Computed values

Au5CuGa2 (space group I4/mmm) / HSE03 (remark: doubtful: the cell and its end members may not have kept one structure) / mixing energy relative to Cu3Ga and Au3Ga in the Pm-3m structure -18.99 meV atom⁻¹